Simulation summary

Crystal; Symmetry; Theory; Remark; E_mix (ref. ScCuPb and ScMnPb, both P6̄2m) [meV/atom]
Sc-Mn-Cu-Pb compound Sc₃Mn₂CuPb₃; Amm2, orthorhombic; N12; doubtful: it includes the strain energy of another functional's geometry; 32.61